Computed values

When LiAc3AlS7 (P63) is calculated with time-dependent r2SCAN, the main peak of electron energy loss by TDDFT is 24.2 eV.